DFT results

an In dangling bond (backed by two As and two O) near the interface of Al2O3 on In-terminated InAs(001), 1.0 Å into the InAs from interface 1, the upper cation-terminated (001) face of InAs against Al2O3, total charge 0, reaction: In• + HF → In-F + H by HISS (remark: one path at one site in one model; the released atom ends up bonded, not free; an end point may not be fully relaxed; may include a change elsewhere in the stack; the path dips below its start; the reactants have a lower arrangement; a carrier stays in the bands, so the reacting atoms have another charge; not checked against measurements) => barrier for the forward reaction 0.49 eV, E_FS − E_IS 0.07 eV
•Si≡O_3 centre near the Si(001)/SiO2 interface (model 3), 3.6 Å into the amorphous SiO2 from interface 2, total charge 0, reaction: Si• + H2S → Si-SH + H by DFT (r2SCAN) (remark: one path at one site in one model; not checked against measurements) => barrier for the forward reaction 0.14 eV, reverse activation energy 0.07 eV, E_FS − E_IS 0.07 eV
normal Si-Si bond near the interface between SiO2 and Si0.75Ge0.25(001) strained to the Si lattice constant, 1.5 Å into the Si0.75Ge0.25 from interface 1, total charge 0, reaction: Si-Si + H2O → Si-OH + H-Si by HISS (remark: one path at one site in one model; a route with other bond changes is lower; more than one step, with one saddle converged; HSE06 and r2SCAN have different tops; not checked against measurements) => barrier for the forward reaction 3.10 eV, reverse activation energy 3.08 eV
near-interfacial V_O in a stack of nitrided SiO2 on the polar basal planes of 4H-SiC, 0.4 Å into the amorphous SiO2 from interface 1, the Si face, (0001), of 4H-SiC against nitrided SiO2, total charge 0, reaction: Si-Si + HF → Si-F + H-Si by RPBE (remark: one path at one site in one model; may include a change elsewhere in the stack; not checked against measurements) => barrier for the forward reaction 1.13 eV, reverse activation energy 2.03 eV, E_FS − E_IS -0.90 eV
oxygen vacancy near the interface of silicon (001) with HfSiO4, 2.7 Å into the amorphous HfSiO4 from interface 1, the upper (001) face of Si against HfSiO4, total charge +1, reaction: H in the O vacancy → the vacancy + H on a nearby anion by hybrid DFT (HSE06) (remark: one path at one site in one model; not checked against measurements) => barrier for the forward reaction 1.75 eV
O vacancy near the SiO2/strained-Si0.5Ge0.5(001) interface, strain set by Si, 5.7 Å into the amorphous SiO2 from interface 1, total charge 0, reaction: Si-Si + HF → Si-F + H-Si by r2SCAN+rVV10 (remark: one path at one site in one model; the reactants have a lower arrangement; not checked against measurements) => barrier for the forward reaction 1.24 eV, E_FS − E_IS -2.49 eV
a Ga dangling bond (backed by three N) near the interface of SiO2 on the polar faces of Al0.25Ga0.75N, 0.6 Å into the Al0.25Ga0.75N from interface 1, the metal face, (0001), of Al0.25Ga0.75N against SiO2, total charge 0, reaction: among the atoms of Ga-H + H2O, a step that breaks Ga-H, Ga-O and O-H and forms Al-O, Ga-O and H-H by hybrid DFT (HSE06) (remark: one path at one site in one model; a more direct path may be much lower; may include a change elsewhere in the stack; not checked against measurements) => barrier for the forward reaction 1.29 eV, reverse activation energy 0.25 eV
Si dangling bond back-bonded to three C atoms near the Al2O3/4H-SiC(0001) interface, 0.8 Å into the 4H-SiC from interface 1, the Si face, (0001), of 4H-SiC against Al2O3, total charge 0, reaction: Si• + NH3 → Si-NH2 + H by HISS (remark: one path at one site in one model; an end point may not be fully relaxed; more than one step, with one saddle converged; the path dips below its start; not checked against measurements) => barrier for the forward reaction 1.00 eV
a Ge dangling bond (backed by two Si and one Ge) near the interface of SiO2 on relaxed Si0.25Ge0.75(001), 0.9 Å into the Si0.25Ge0.75 from interface 1, total charge 0, reaction: Ge• + H2O → Ge-OH + H by LC-ωPBE (remark: one path at one site in one model; the released atom ends up bonded, not free; not checked against measurements) => barrier for the forward reaction 1.29 eV
V_O near the Al2O3/InP(001) interface (In-terminated InP), 0.1 Å into the amorphous Al2O3 from interface 1, the upper cation-terminated (001) face of InP against Al2O3, total charge +2, reaction: H in the O vacancy + H on a nearby anion → the vacancy + H2 by hybrid DFT (HSE06) (remark: one path at one site in one model; the reactants have a lower arrangement; not checked against measurements) => barrier for the forward reaction 2.42 eV, E_FS − E_IS 1.60 eV
near-interface indium dangling bond (backed by two arsenic atoms and one oxygen atom) in a stack of HfO2 on indium-terminated InAs(001), 0.3 Å into the InAs from interface 1, the upper cation-terminated (001) face of InAs against HfO2, total charge 0, reaction: In• + HCl → In-Cl + H by HISS (remark: one path at one site in one model; the released atom ends up bonded, not free; an end point may not be fully relaxed; not checked against measurements) => barrier for the forward reaction 0.11 eV
unsaturated bond on a Ga atom bonded to three As atoms, close to the interface of Al2O3 on In0.5Ga0.5As(110), 1.2 Å into the In0.5Ga0.5As from interface 1, the upper (110) face of In0.5Ga0.5As against Al2O3, total charge 0, reaction: Ga• + H2 → Ga-H + H by DFT (r2SCAN) (remark: one path at one site in one model; the released atom ends up bonded, not free; not checked against measurements) => barrier for the forward reaction 0.58 eV